According to r²SCAN+rVV10, the reaction Cu(hfac)2 → Cu(hfac)* + hfac* (Cu(hfac)2 = bis(hexafluoroacetylacetonato)copper) at a full inhibitor layer of aniline (bound by aniline → C6H6N* + ½ H2; 1.9 per nm²) on bare Ru(0001) (1.57 nm² cell) (remark: not checked against measurements; from a constrained structure, not a true saddle) has a transition-state energy relative to the separated reactants of -2.52 eV and a TS energy on the inhibited surface relative to that on the uninhibited surface, each at its best site of 2.00 eV.

At the transition-state theory on HSE06-D3(BJ)//r²SCAN+rVV10 level, the reaction O-H* + Hf(OiPr)4 → O-Hf(OiPr)3* + iPrOH (Hf(OiPr)4 = tetraisopropoxohafnium) at a full inhibitor layer of aniline (bound by aniline + OH* → C6H6N* + H2O; 4.2 per nm²), less one molecule per cell, on amorphous HfO2 with 6.7 OH per nm² (1.19 nm² cell, gas at 10 Pa) (remark: not checked against measurements; a surface atom is drawn up, over an unknown barrier; crowded by its periodic images; from a constrained structure, not a true saddle; one patch of a glass that a learned potential made; the true top may be higher; with estimated vibrations) shows a base-10 logarithm of the per-site net rate in s⁻¹ at 150 °C, assuming no competing reactions of -6.0, a base-10 logarithm of the per-site net rate in s⁻¹ at 250 °C, assuming no competing reactions of -6.2 and a base-10 logarithm of the per-site net rate in s⁻¹ at 350 °C, assuming no competing reactions of -6.3.

At the r²SCAN+rVV10 level, the reaction [C4H11O3Si]H* + Hf(NMe2)4 → [C4H11O3Si]Hf(NMe2)3* + HNMe2 (Hf(NMe2)4 = tetrakis(dimethylamido)hafnium) at a full inhibitor layer of butyltrihydroxysilane (bound by Si(nBu)(OH)3 → SiC4H11O3* + ½ H2; 5.4 per nm²) on bare Cu(111) (1.48 nm² cell) (remark: not checked against measurements; from a constrained structure, not a true saddle; the reference layer relaxed to a lower form) shows a transition-state energy relative to the separated reactants of 4.10 eV and an activation barrier from the adsorbed state of 4.65 eV.

According to transition-state theory on r²SCAN+rVV10, the reaction Mo(CO)6 → Mo(CO)5* + CO* at a full inhibitor layer of benzotriazole (bound by benzotriazole → C6H4N3* + ½ H2; 5.0 per nm²) on clean (100)-oriented TiN surface (A = 1.78 nm², P = 10 Pa) (remark: not checked against measurements; from a constrained structure, not a true saddle; with estimated vibrations) has a log10 of the prefactor of the reaction from the adsorbed state in s⁻¹ at 250 °C of 10.6 and a log10 of the first-order rate constant for reaction of the adsorbed species, in s⁻¹, at 250 °C of -60.0.

At the optB88-vdW//r²SCAN+rVV10 level, tricarbonyl(trimethylenemethane)ruthenium adsorbed on a full inhibitor layer of phenol (bound by phenol + OH* → C6H5O* + H2O; 4.1 per nm²), less one molecule per cell, on amorphous SiO$_2$ with 4.1 OH/nm² (1.45 nm² periodic slab model) (remark: not checked against measurements; one patch of a glass that a learned potential made; the slab has a lower form) shows an energy of molecular adsorption, with negative values meaning bound of -0.81 eV.

According to rev-vdW-DF2//r²SCAN+rVV10, the reaction O-H* + MoO2(acac)2 → O-MoO2(acac)* + Hacac (MoO2(acac)2 = bis(acetylacetonato)dioxomolybdenum) at a full inhibitor layer of acetic acid (bound by AcOH + OH* → C2H3O2* + H2O; 5.4 per nm²) on amorphous Al2O3 with 7.2 OH per nm² (1.11 nm² cell) (remark: not checked against measurements; one patch of a glass that a learned potential made; the inhibitors move aside, over an unknown barrier; the reference layer relaxed to a lower form; the slab has a lower form) has a transition-state energy relative to the separated reactants of 1.95 eV, an energy change of reaction from isolated reactants to adsorbed products of 1.19 eV and a reaction energy between isolated reactants and isolated products of 0.64 eV.

At the transition-state theory on rev-vdW-DF2//r²SCAN+rVV10 level, the reaction Ru(tmm)(CO)3 → C7H5O3Ru* + H* (by C-H scission; Ru(tmm)(CO)3 = tricarbonyl(trimethylenemethane)ruthenium) at a full inhibitor layer of acetylacetone (enol) (bound by Hacac → C5H7O2* + ½ H2; 2.7 per nm²) on bare Co(0001) surface (A = 1.47 nm², P = 10 Pa) (remark: not checked against measurements; an unconfirmed saddle; the inhibitors move aside, over an unknown barrier; the top may be a constrained point on the way into the layer; with estimated vibrations) shows a log10 of the first-order rate constant for reaction of the adsorbed species, in s⁻¹, at 250 °C of -4.9 and a log k$_b$ (base 10, backward reaction, s⁻¹) at 250 °C of 7.9.

According to transition-state theory on r²SCAN+rVV10, the reaction N-H* + Ru(dmpd)2 → N-Ru(dmpd)* + Hdmpd (Ru(dmpd)2 = bis(2,4-dimethylpentadienyl)ruthenium) on amorphous Si3N4 with 4.3 NH2 and 4.3 NH per nm² (1.16 nm² cell, gas at 10 Pa) (remark: this method missed its lab check on sticking probabilities; its edge-sharing tetrahedra may be unusually reactive; one patch of a glass that a learned potential made; the slab has a lower form) has a log10 of the reactive sticking coefficient at 250 °C of -8.9.

At the rev-vdW-DF2//r²SCAN+rVV10 level, the reaction Hf(NMe2)4 → C8H23HfN4* + H* (by C-H scission; Hf(NMe2)4 = tetrakis(dimethylamido)hafnium) at a full inhibitor layer of aniline (bound by aniline → C6H6N* + ½ H2; 3.4 per nm²), less one molecule per cell, on bare WC(0001), ending in W (0.88 nm² cell) (remark: not checked against measurements; the layer has a lower form) shows a transition-state energy relative to the separated reactants of -0.56 eV, a TS energy on the inhibited surface relative to that on the uninhibited surface, each at its best site of 2.45 eV and an energy change of reaction from isolated reactants to adsorbed products of -1.06 eV.

At the r²SCAN+rVV10 level, HfCl4 adsorbed on a full inhibitor layer of acetone (bound by acetone → C3H5O* + ½ H2; 4.7 per nm²) on bare W(110) (1.48 nm² cell) (remark: the adsorbed precursor has a lower state, perhaps behind a barrier) shows a nearest-neighbor distance from the molecule's Hf to inhibitor H of 3.31 Å, a height of the precursor Hf atom above the topmost heavy atom of the undisturbed layer of 2.2 Å and a Bader charge of the adsorbate of -0.01 e.

At the transition-state theory on optB88-vdW//r²SCAN+rVV10 level, the reaction MoO2Cl2 → MoO2Cl* + Cl* at a full inhibitor layer of benzenethiol (bound by PhSH → C6H5S* + ½ H2; 2.0 per nm²), less one molecule per cell, on bare Mo(110) (1.54 nm² cell, gas at 10 Pa) (remark: not checked against measurements; an upper limit; with estimated vibrations) shows a log10 of the reactive sticking coefficient at 400 °C of 0.0.

At the transition-state theory on HSE06-D3(BJ)//r²SCAN+rVV10 level, the reaction MoCl5 → MoCl4* + Cl* at a full inhibitor layer of 3-hexyne (bound by hexyne + H* → C6H11*; 2.8 per nm²) on OH-terminated wz-CoO(0001), 5.7 bridge-bonded OH per nm², a model for cobalt's native oxide (A = 1.40 nm², P = 10 Pa) (remark: not checked against measurements; from a constrained structure, not a true saddle; its electronic state is in doubt; the adsorbed precursor is ionized, so this holds only at about one per cell; the product can fall back, so it assumes a further step that takes 1 s; with estimated vibrations) shows a base-10 logarithm of the per-site net rate in s⁻¹ at 250 °C, assuming no competing reactions of -9.1, a base-10 logarithm of the per-site net rate in s⁻¹ at 400 °C, assuming no competing reactions of -9.9 and a base-10 logarithm of the per-site net rate in s⁻¹ at 550 °C, assuming no competing reactions of -10.5.

According to rev-vdW-DF2//r²SCAN+rVV10, the reaction [C6H6N]* + HfCl4 → Cl* + [C6H6N]HfCl3 at a full inhibitor layer of aniline (bound by aniline + OH* → C6H6N* + H2O; 3.3 per nm²) on hexagonal-phase La$_2$O$_3$(0001) hydroxylated to 10.0 OH groups/nm² (1.20 nm² periodic slab model) (remark: not checked against measurements; from a constrained structure, not a true saddle; the constraint may raise the top; the products lie above the transition state; the slab has a lower form; the surface has many forms, and lower ones may exist) has a transition-state energy relative to the separated reactants of -0.12 eV.

According to transition-state theory on optB88-vdW//r²SCAN+rVV10 (no better than guessing on published processes), the initial uptake of (2,4-dimethylpentadienyl)(ethylcyclopentadienyl)ruthenium with no inhibitor on bare Co(0001) surface relative to amorphous SiO$_2$ with 4.1 OH nm⁻² (under 10 Pa of precursor) (remark: r2SCAN+rVV10 missed its lab check on sticking probabilities; first steps on ideal surfaces, not a film's selectivity; one patch of a glass that a learned potential made; the limits are for a further step that takes 1 s or no time; the slab has a lower form; this approach missed its lab check on selectivity; uptake on SiO2 is rough) has a lower limit of log10 of the uptake-rate ratio Co(0001)/SiO$_2$ at 150 °C of 0.0 and an upper limit of the common logarithm of the uptake rate on Co(0001) divided by that on SiO$_2$, 150 °C of 4.3.

According to transition-state theory on rev-vdW-DF2//r²SCAN+rVV10, the reaction Si-H* + MoOCl4 → Si-Cl* + MoHOCl3 on Si(100)-(2×1), with one NH2 and one H on each dimer, and every NH2 on the same side of the row (1.18 nm² cell, gas at 10 Pa) (remark: this method missed its lab check on sticking probabilities; an electron probably moves on adsorption; with estimated vibrations) has a base-10 logarithm of the per-site net rate in s⁻¹ at 150 °C, assuming no competing reactions of 3.4, a base-10 logarithm of the per-site net rate in s⁻¹ at 250 °C, assuming no competing reactions of 3.8, a base-10 logarithm of the per-site net rate in s⁻¹ at 350 °C, assuming no competing reactions of 3.3 and a base-10 logarithm of the per-site net rate in s⁻¹ at 450 °C, assuming no competing reactions of 2.9.